Simulation summary

compound	symmetry	system	functional	average DOS within approximately ±0.4 eV of the Fermi level [states/eV per atom]
CaMo6S8	R-3	I substituting for S (next to 1 Ca and 3 Mo), 12.5% I	HSE06	0.340